Simulation summary

Compound & Space group & Method & Longitudinal speed of sound in a polycrystal [km/s] & Transverse speed of sound in a polycrystal [km/s] & Elastic Debye temperature [K] \\
\hline
Ru4Hf3Si & Im-3m, #229 & DFT-PBEsol & 5.397 & 2.954 & 394.6 \\